compound, case, theory, remark, greatest recoil energy of any of the slab's Si atoms [eV], greatest recoil energy of any of the slab's F atoms [eV]
"p(2×2)-reconstructed Si(100) (initially bare, buckled dimers) after an uptake of 16.9 F atoms nm⁻²", "one impact of a neutral 25 eV Ar atom, normal incidence at 0 K, aimed 0.1 Å off the highest Si, the path missing an F 0.7 Å above the top by 1.43 Å and a second F 0.7 Å above the top by 1.53 Å", r2SCAN molecular dynamics, "the total energy wasn't well conserved; one trajectory, not a mean", 5.46, 3.60